compound	space group	functional	B0 [GPa]
GdCr₂Si₂	I4/mmm	r²SCAN	98
pyrochlore In₂Ir₂O₇	-	r²SCAN	217
Er₁₀Ru₁₀C₁₉	Cm	r²SCAN	203
LaPS₄	I4₁/acd	r²SCAN+rVV10	40